Simulation summary

1. polar orthorhombic (Pca21) HfO2 with Y on 6.25% of the cation sites and Mo on 3.12% of the cation sites, stress-free, one quasi-random Hf29Y2MoO64 cell: r2SCAN+rVV10 effective coordination number of Y 6.7, mean bond length of Y 2.257 Å, effective coordination number of Hf 6.7, mean bond length of Hf 2.131 Å, effective coordination number of Mo 6.0, mean bond length of Mo 1.958 Å
2. Y-doped orthorhombic Pbcn HfO2 with 6.25% of cation sites doped and charge-compensating O vacancies on 1.56% of O sites, clamped to the polar phase's (001) plane at -2% biaxial strain, in its own lowest orientation, one quasi-random Hf30Y2O63 cell: r2SCAN+rVV10 effective coordination number of Y 5.5, mean bond length of Y 2.221 Å, effective coordination number of Hf 5.7, mean bond length of Hf 2.072 Å, effective coordination number of O 2.9, mean bond length of O 2.078 Å